Calculated properties

Formula  Symmetry  Method  Bader partial charge averaged over Li sites [e]  Bader partial charge averaged over Pa sites [e]  Bader partial charge averaged over F sites [e]
LiPaF6  R-3  r²SCAN  0.93  3.30  -0.70